According to r2SCAN meta-GGA, HfTiN2 (C2/m) has a mean distance from Hf to its 6 nearest neighbours of 2.205 Å.